| compound | symmetry | system | functional | result |
|---|---|---|---|---|
| K2MgGeSe4 | - | (100) film, about 12 Å thick (on the ordered crystal's own axes), with Te for the outermost Se | r²SCAN | valence band maximum below the vacuum level 5.94 eV |
| NiGeP3 | Cc | - | r²SCAN | lattice constant a 5.279 Å; b-axis lattice constant 10.64 Å; c 6.134 Å; crystallographic density D_x 4.658 g cm⁻³; average nearest-neighbor distance 2.255 Å; lattice parameter β (conventional cell) 111.9 deg |